First-principles data

the aqueous cleavage of the Si-O bond of SiH(OSiH3)2-OSiH3 (a cluster model of hydrogen silsesquioxane) by HF, 3 further explicit waters, etchant at 1 mol/L, associative path by PBE0-D3(BJ)/SMD//B3LYP-D4 (remark: this method missed its lab check; the change with temperature is unreliable) -> log10 of the pseudo-first-order Eyring rate constant per bond in s⁻¹ at 80 °C and 1 mol/L etchant 1.8
splitting of the silicon–chlorine bond of SiH(SiH₃)₂–Cl (a cluster mimicking silicon etched with a halogen) by OH⁻ in water, direct mechanism with no adduct intermediate, 3 additional explicit waters, etchant concentration 1 mol/L by PBE0-D3(BJ)/SMD//B3LYP-D4 (remark: this method missed its lab check; the change with temperature is unreliable; rough, as its top isn't a saddle) -> log10 of the pseudo-first-order Eyring rate constant per bond in s⁻¹ at 80 °C and 1 mol/L etchant 5.5
the aqueous cleavage of the Si-O bond of Si(OH)3-OSi(OH)3 (a cluster model of SiO2) by acid hydrolysis with H3O⁺, 2 further explicit waters, etchant at 1 mol/L, associative path by LC-ωPBE-D3(BJ)/SMD//B3LYP-D4 (remark: this method missed its lab check; the change with temperature is unreliable; probably too high, as the hydronium must stay beside the bond) -> log10 of the pseudo-first-order Eyring rate constant per bond in s⁻¹ at 80 °C and 1 mol/L etchant -1.5, log10 of the pseudo-first-order Eyring rate constant per bond in s⁻¹ at 160 °C and 1 mol/L etchant -0.5
the aqueous cleavage of the Si-Si bond of Si(SiH3)F2-SiH3 (a cluster model of silicon) by F⁻, 3 further explicit waters, etchant at 1 mol/L, associative path by LC-ωPBE-D3(BJ)/SMD//B3LYP-D4 (remark: this method missed its lab check; the change with temperature is unreliable) -> log10 of the pseudo-first-order Eyring rate constant per bond in s⁻¹ at 80 °C and 1 mol/L etchant 0.5
the aqueous cleavage of the Si-O bond of Si(OH)2F-OH by F⁻, 3 further explicit waters, etchant at 1 mol/L, associative path by DLPNO-CCSD(T)/CBS//B3LYP-D4 plus ωB97M-V/SMD solvation (remark: this method missed its lab check; the change with temperature is unreliable) -> log10 of the pseudo-first-order Eyring rate constant per bond in s⁻¹ at 80 °C and 1 mol/L etchant -0.5
aqueous cleavage of the Sn-O bond of Sn(OH)3-OIn(OH)2(H2O) (a cluster model of an oxide of In, Ga, Zn or Sn, such as IGZO or ITO) by H2O2 (keeping its O-O bond), 3 additional explicit water molecules, 1 M etchant, pathway in which the metal first binds the incoming group by PBE0-D3(BJ)/SMD//B3LYP-D4 (remark: this method missed its lab check; the change with temperature is unreliable; the metal has fewer neighbors than in many solids, so may react far more easily than its film; the metal may hold too few waters; ωB97M-V's barriers on metals are below measured ones; forms with a further bridge, which can be much lower, were left out) -> log10 of the pseudo-first-order Eyring rate constant per bond in s⁻¹ at 80 °C and 1 mol/L etchant 6.8
aqueous cleavage of the Ge-Ge bond of GeH3-GeH3 (a cluster model of germanium) by OH⁻, direct mechanism with no adduct intermediate, 3 additional explicit waters, etchant concentration 1 mol/L by PBE0-D3(BJ)/SMD//B3LYP-D4 (remark: this method missed its lab check; the change with temperature is unreliable; ωB97M-V's barriers for Ge and SiGe are far above those from measured etch rates) -> log10 of the pseudo-first-order Eyring rate constant per bond in s⁻¹ at 80 °C and 1 mol/L etchant -3.5
aqueous Si–N cleavage of the SiF₃-N(SiH₃)₂ cluster model of SiN_x with water as the reactant and H₃PO₄ as the promoter, associative pathway, 3 additional explicit waters, etchant concentration 1 mol/L by LC-ωPBE-D3(BJ)/SMD//B3LYP-D4 (remark: this method missed its lab check; the change with temperature is unreliable; a lower path may exist; ωB97M-V's Si-N barriers are far below those from measured etch rates) -> log10 of the pseudo-first-order Eyring rate constant per bond in s⁻¹ at 80 °C and 1 mol/L etchant 5.7, log10 of the pseudo-first-order Eyring rate constant per bond in s⁻¹ at 160 °C and 1 mol/L etchant 5.0
aqueous cleavage of the Si-C bond of Si(OH)3-CH2Cl (a cluster model of a low-k film, as made or after a plasma) by HF2⁻, associative pathway, 3 additional explicit waters, etchant concentration 1 mol/L by LC-ωPBE-D3(BJ)/SMD//B3LYP-D4 (remark: this method missed its lab check; the change with temperature is unreliable) -> log10 of the pseudo-first-order Eyring rate constant per bond in s⁻¹ at 80 °C and 1 mol/L etchant -10.7
Si-H bond cleavage in Si(GeH₃)₃-H (SiGe cluster model) by aqueous HF, associative pathway, 3 additional explicit waters, etchant concentration 1 mol/L by LC-ωPBE-D3(BJ)/SMD//B3LYP-D4 (remark: this method missed its lab check; the change with temperature is unreliable) -> log10 of the pseudo-first-order Eyring rate constant per bond in s⁻¹ at 80 °C and 1 mol/L etchant -2.2
aqueous-phase H₂O₂/HF oxidation of the Si–Si bond in a Si(SiH₃)F₂-SiH₃ cluster representing silicon, 3 extra waters included explicitly, relative to the preassociated etchant at 1 M, multistep oxidation path by LC-ωPBE-D3(BJ)/SMD//B3LYP-D4 (remark: this method missed its lab check; the change with temperature is unreliable) -> log10(k_Eyring/s⁻¹) per bond at 80 °C with 1 mol/L pre-associated etchant -1.1
Si-Si bond oxidation by H₂O₂ in water (silicon cluster model SiF₃-Si(SiH₃)₃), stepwise oxidative pathway, 1 M etchant, 3 added explicit waters by LC-ωPBE-D3(BJ)/SMD//B3LYP-D4 (remark: this method missed its lab check; the change with temperature is unreliable) -> log10 of the pseudo-first-order Eyring rate constant per bond in s⁻¹ at 80 °C and 1 mol/L etchant 0.2
acid hydrolysis of the Si-O bond in the silicon oxynitride cluster model SiF₃-OSi(NH₂)₃ by aqueous H₃O⁺, associative pathway, 3 additional explicit waters, etchant concentration 1 mol/L by ωB97M-V/C-PCM//B3LYP-D4 (remark: this method missed its lab check; the change with temperature is unreliable) -> log10 of the pseudo-first-order Eyring rate constant per bond in s⁻¹ at 80 °C and 1 mol/L etchant 8.8, log10 of the pseudo-first-order Eyring rate constant per bond in s⁻¹ at 160 °C and 1 mol/L etchant 8.7
the aqueous cleavage of the In-N bond of InCl2(H2O)-NH2 (a cluster model of InN) by HCl, 3 further explicit waters, etchant at 1 mol/L, its parts already together, a path on which the metal first binds the new group by PBE0-D3(BJ)/SMD//B3LYP-D4 (remark: this method missed its lab check; the change with temperature is unreliable; the metal has fewer neighbors than in many solids, so may react far more easily than its film; the metal may hold too few waters; ωB97M-V's barriers on metals are below measured ones) -> log10(k_Eyring/s⁻¹) per bond at 80 °C with 1 mol/L pre-associated etchant 5.8
aqueous cleavage of the Si-O bond of SiF3-OSO2OH (a cluster model of SiO2 in sulfuric acid) by water, associative mechanism, in pure water, 3 extra water molecules treated explicitly by LC-ωPBE-D3(BJ)/SMD//B3LYP-D4 (remark: this method missed its lab check; the change with temperature is unreliable) -> log10 of the Eyring rate constant per bond (s⁻¹) in pure water at 80 °C 9.9, log10 of the Eyring rate constant per bond (s⁻¹) in pure water at 160 °C 10.4
the aqueous cleavage of the Al-O bond of AlF2(H2O)-OAl(OH)2(H2O) (a cluster model of Al2O3) by acid hydrolysis with H3O⁺, 3 further explicit waters, etchant at 1 mol/L, hydrolysis by LC-ωPBE-D3(BJ)/SMD//B3LYP-D4 (remark: this method missed its lab check; the change with temperature is unreliable; the metal has fewer neighbors than in many solids, so may react far more easily than its film; the metal may hold too few waters; ωB97M-V's barriers on metals are below measured ones; forms with a further bridge, which can be much lower, were left out) -> log10 of the pseudo-first-order Eyring rate constant per bond in s⁻¹ at 80 °C and 1 mol/L etchant 4.7, log10 of the pseudo-first-order Eyring rate constant per bond in s⁻¹ at 160 °C and 1 mol/L etchant 6.0
aqueous cleavage of the Si-H bond of Si(SiH3)3-H (a cluster model of silicon) by acid hydrolysis with H3O⁺, direct mechanism with no adduct intermediate, 3 additional explicit waters, etchant concentration 1 mol/L by ωB97M-V/C-PCM//B3LYP-D4 (remark: this method missed its lab check; the change with temperature is unreliable; probably too high, as the hydronium must stay beside the bond) -> log10 of the pseudo-first-order Eyring rate constant per bond in s⁻¹ at 80 °C and 1 mol/L etchant -9.4, log10 of the pseudo-first-order Eyring rate constant per bond in s⁻¹ at 160 °C and 1 mol/L etchant -6.8
aqueous cleavage of the Si-O bond of Si(OH)-O at a corner of the cage Si4O6, whose other corners bear H (a cluster model of SiO2) by HF, associative pathway, 3 additional explicit waters, etchant concentration 1 mol/L by r²SCAN-D4/SMD//B3LYP-D4 (remark: this method missed its lab check; the change with temperature is unreliable) -> log10 of the pseudo-first-order Eyring rate constant per bond in s⁻¹ at 80 °C and 1 mol/L etchant 5.6
the aqueous cleavage of the In-O bond of In(OH)2(H2O)-OGa(OH)2(H2O) (a cluster model of an oxide of In, Ga, Zn or Sn, such as IGZO or ITO) by HF with H3O⁺, 3 further explicit waters, etchant at 1 mol/L, its parts already together, a path on which the metal first binds the new group by PBE0-D3(BJ)/SMD//B3LYP-D4 (remark: this method missed its lab check; the change with temperature is unreliable; the metal has fewer neighbors than in many solids, so may react far more easily than its film; the metal may hold too few waters; ωB97M-V's barriers on metals are below measured ones; forms with a further bridge, which can be much lower, were left out) -> log10(k_Eyring/s⁻¹) per bond at 80 °C with 1 mol/L pre-associated etchant 5.8
aqueous cleavage of the Si-O bond of Si(CH3)3-OSi(OH)3 (a cluster model of a silylated oxide or low-k film) by HF with acetic acid, 3 additional explicit water molecules, 1 M preassociated etchant, associative pathway by LC-ωPBE-D3(BJ)/SMD//B3LYP-D4 (remark: this method missed its lab check; the change with temperature is unreliable) -> log10(k_Eyring/s⁻¹) per bond at 80 °C with 1 mol/L pre-associated etchant -2.9
hydrolysis of the Ga–Sb bond in the GaSb cluster model GaCl₂(H₂O)-SbH₂ by H2O in aqueous solution, hydrolytic cleavage in neat water with 3 additional explicit waters by LC-ωPBE-D3(BJ)/SMD//B3LYP-D4 (remark: this method missed its lab check; the change with temperature is unreliable; the metal has fewer neighbors than in many solids, so may react far more easily than its film; the metal may hold too few waters; ωB97M-V's barriers on metals are below measured ones) -> log10 of the Eyring rate constant per bond (s⁻¹) in pure water at 80 °C 0.8, log10 of the Eyring rate constant per bond (s⁻¹) in pure water at 160 °C 1.4
aqueous-phase peroxyacetic acid oxidation of the Si-H bond in a Si(GeH₃)₃-H cluster representing SiGe, single-step oxidation in 1 M etchant, 3 extra water molecules treated explicitly by LC-ωPBE-D3(BJ)/SMD//B3LYP-D4 (remark: this method missed its lab check; the change with temperature is unreliable; B3LYP-D4 and ωB97M-V disagree, so the saddle may be misplaced) -> log10 of the pseudo-first-order Eyring rate constant per bond in s⁻¹ at 80 °C and 1 mol/L etchant -12.3
Si-H bond cleavage in SiH(GeH₃)₂-H (SiGe cluster model) by aqueous HF, associative pathway, 3 additional explicit waters, etchant concentration 1 mol/L by LC-ωPBE-D3(BJ)/SMD//B3LYP-D4 (remark: this method missed its lab check; the change with temperature is unreliable) -> log10 of the pseudo-first-order Eyring rate constant per bond in s⁻¹ at 80 °C and 1 mol/L etchant -1.5
aqueous cleavage of the Ge-H bond of GeH(GeH3)2-H (a cluster model of germanium) by water (helped by H3PO4), direct mechanism with no adduct intermediate, 3 additional explicit waters, etchant concentration 1 mol/L by r²SCAN-D4/SMD//B3LYP-D4 (remark: this method missed its lab check; the change with temperature is unreliable; ωB97M-V's barriers for Ge and SiGe are far above those from measured etch rates) -> log10 of the pseudo-first-order Eyring rate constant per bond in s⁻¹ at 80 °C and 1 mol/L etchant -9.9, log10 of the pseudo-first-order Eyring rate constant per bond in s⁻¹ at 160 °C and 1 mol/L etchant -7.6